Compound & Symmetry & Case & Functional & Remark & Result & observed \\
\hline
GeO$_{6}$Po$_{2}$ & P2$_{1}$/c & - & DFT (r2SCAN) & - & E$_{form}$ -1.27 eV per atom & - \\
SbSn$_{4}$Te$_{3}$ & R-3m & - & r2SCAN, from the optical spectrum & - & ω$_{p}$,intra 4.03 eV & - \\
Co$_{2}$La$_{9}$Pb$_{3}$(10-10) & P-3m1 & no spin & DFT (r2SCAN) & - & specific surface energy 0.70 J/m2 & - \\
B$_{2}$InO$_{6}$Sc & R-3 & - & Boltzmann equation in r2SCAN & - & relative coherence contribution to the lattice thermal conductivity at 300 K (BTE, r2SCAN) 2.07 %; κ$_{L}$ anisotropy (max/min) at 300 K from the r²SCAN phonon BTE 1.16; lattice thermal conductivity along the least conductive direction at 300 K (r2SCAN) 12.7 W m-1 K-1; r2SCAN Boltzmann-equation mean phonon linewidth relative to frequency at 300 K 1.10 %; average lattice thermal conductivity at 300 K from the Boltzmann transport equation with r2SCAN 14.02 W m-1 K-1 & - \\
Li$_{4}$O$_{8}$Sn$_{3}$ & R-3m & - & Boltzmann equation in the hybrid HSE06 & - & mode-averaged relative phonon linewidth ⟨Γ/ω⟩ (HSE06 + BTE, 300 K) 27.41 % & - \\
orthorhombic AsZn & - & - & r2SCAN's bands fitted to HSE06's (with spin-orbit coupling) & - & HSE06+SOC band gap of the bands used 0.91 eV & - \\
Bi$_{2}$OY$_{2}$ & C2/m & - & r2SCAN+rVV10 & - & crystallographic density D$_{x}$ 7.97 g cm⁻³; decomposition energy (negative if stable) 94 meV per atom; atomisation energy per atom 5.18 eV per atom; total DOS at the Fermi energy 0.22 per eV per atom & - \\
Sr2ScGaO5 & Ima2 & - & an independent-particle absorption spectrum (r2SCAN, shifted to HSE06's gap) & 0.62 eV above the gap & photon energy at which the absorption coefficient reaches 1 μm⁻¹ 5.13 eV & - \\
Sc3Al & P63/mmc & - & DFT (r2SCAN) & - & E$_{form}$ -0.29 eV per atom & - \\
Hf$_{4}$NO & P2$_{1}$/c & - & DFT (r2SCAN) & - & crystallographic density D$_{x}$ 13.49 g cm⁻³; decomposition energy (negative if stable) 41 meV per atom; atomisation energy per atom 7.13 eV per atom; total DOS at the Fermi energy 0.43 per eV per atom & - \\
beta-N$_{4}$Si$_{3}$ & P6$_{3}$/m & - & r2SCAN+rVV10 & - & K$_{0}$ 257 GPa & bulk modulus = 220 GPa (β, ceramic, isotropic polycrystal) \\
Sc5Pd2 & C2/c & - & DFT (r2SCAN) & - & atomic volume 21.8 Å³ per atom & - \\